Computed values

formula, symmetry, case, method, electron band mass [m_0]
SnZnO2, P4mm, at 3 GPa, rVV10, 0.49
Ga3Sc2AlPN5, P3, +4.5% biaxial strain in the (11-20) plane, GGA-PBE, 0.28